First-principles data

With HSEsol, we obtain for trigonal Ga1 In3 Se2 Te2 (space group P3m1, #156) (+1.6% uniaxial strain along [11-20]) (remark: doubtful: the gap is so narrow that the bands may be crossed or inverted) a calculated minimum direct band gap of 0.105 eV.
Calculations on rhombohedral Bi1 Fe3 Na4 O8 (space group R3̄m, #166) with r²SCAN yield a total magnetic moment per atom of 0.3 μB per atom.
Calculations on YNbO4 (space group P-4m2) with revPBE yield a hole eff. mass (directional harmonic avg.) of 1.357 m_0.
Calculations on rhombohedral C1 Hf1 N1 Zr1 (space group R3m, #160) (-3% biaxial strain in the (0001) plane) with SevenNet-l3i5 (machine-learned potential) yield an E_strain of 34.08 meV/atom and an average in-plane stress (σxx + σyy)/2 (tensile > 0) of -15.36 GPa.